## orthorhombic Ta$_{2}$WMoC$_{4}$ (Amm2, orthorhombic), biaxially strained by +3% in the (010) plane
GGA-PBE results
electronic density of states near the Fermi level (within about 0.2 eV): 0.615 states/eV per atom

## cubic Cs$_{2}$AgAlH$_{6}$ (Fm-3m, cubic)
GGA-PBEsol results
formation energy per atom: -0.11 eV/atom

## monoclinic SiGe (Cm, monoclinic), under +3% shear between [010] and [001]
GGA-PBE results
harmonic mean of the directional hole effective masses: 0.134 m_0
energy relative to the unstrained structure: 3.090 meV/atom
shear component of the stress tensor: 1.486 GPa

## Li2LaPb (Fm-3m)
GGA-PBEsol results
electronic density of states near the Fermi level (within about 0.2 eV): 0.384 states/eV per atom
⟨v$_{F}$⟩: 5.942 10⁵ m/s
shear modulus (VRH average): 29.60 GPa
Young's modulus (Voigt–Reuss–Hill average): 72.03 GPa
C11: 82.77 GPa
C12: 22.15 GPa

## hexagonal InGaS$_{2}$ (P-6m2, hexagonal), uniaxial [0001] strain of +3%
HSE06@PBE results
calculated electronic band gap: 2.01 eV

## orthorhombic AuSn$_{8}$Sb (C222, orthorhombic), biaxially strained by +0.75% in the (001) plane
PET-OMAD-S (machine-learned potential) results
volume per atom: 26.7 Å3/atom

## Pt4Ni2Ge2Si (Amm2), -1% biaxial strain in the (001) plane
GGA-PBEsol results
distance from Si to its farthest first-shell neighbor: 2.522 angstrom
strain component in the direction normal to (001): 1.093 %

## cubic CdSc$_{2}$O$_{4}$ (Fd-3m, cubic)
SevenNet-0+D3(BJ) (machine-learned potential) results
remark: without LO-TO splitting
highest-frequency Γ mode without LO–TO splitting: 635 cm⁻¹